Computed values

- H-terminated Si(001)-(2×1), gain peak (mostly the antisymmetric stretch of H bonded to two Si) in the infrared difference spectrum (after less before, reacting groups only, field normal to the surface, 20 cm-1 line width) of the step H* + H* → H2(g) (with both atoms from the first of two neighbouring top atoms that aren't dimerised (SiH-H and SiH-H); each site atom also has an outer H), cell area 2.4 nm²: r2SCAN+rVV10 (remark: not checked against measurements; the product may have lower forms) IR intensity gained per cell (single-line equivalent at equal height) 7.1 km/mol
- silylated α-cristobalite SiO2(101) (OSiMe3 coverage 2.4 nm⁻², OH coverage 2.4 nm⁻²), gain peak (mostly the umbrella of CH3 bonded to Si) in the infrared difference spectrum (after less before, reacting groups only, field normal to the surface, 20 cm-1 line width) of the step O-H* + SiMe3(NMe2) → O-SiMe3* + HNMe2, cell area 1.6 nm²: r2SCAN+rVV10 (remark: not checked against measurements; one of several forms of this termination; the product may have lower forms) IR intensity gained per cell (single-line equivalent at equal height) 17 km/mol